{"compound": "SiC (polytype 4H, P63mc) with 7.6×10²⁰ cm⁻³ of Tl impurities at 1.56% occupancy of the Si sublattice", "system": "periodic array of neutral dopants, site beside 4 C (hexagonal), at the undoped r2SCAN lattice, a competing form, moved to the site beside 4 C (quasi-cubic), site symmetry 3m", "method": "r2SCAN", "remark": "not checked against measurements", "energy with respect to the energetically favoured geometry of site symmetry 3m [eV]": 0.11, "average Tl nearest-neighbor distance [Å]": 2.168, "distance from Tl to its closest neighboring atom [Å]": 2.143, "d_max(Tl–NN) [Å]": 2.177, "deviation of the thallium position from the ideal site [Å]": 0.05, "mag. moment/dopant [μ_B]": 0.84}
{"compound": "Nb-substituted R3m InGaZnO4 (In-site fraction 6.25%, dopant density 7.7×10²⁰ cm⁻³)", "system": "crystal with Ga and Zn in separate layers, periodic array of neutral dopants, at the undoped r2SCAN lattice, a competing form, site symmetry m", "method": "r2SCAN", "remark": "not checked against measurements", "energy with respect to the energetically favoured geometry of site symmetry 3m [eV]": 0.08, "average Nb nearest-neighbor distance [Å]": 2.161, "distance from Nb to its closest neighboring atom [Å]": 2.064, "d_max(Nb–NN) [Å]": 2.460, "deviation of the niobium position from the ideal site [Å]": 0.28, "mag. moment/dopant [μ_B]": 1}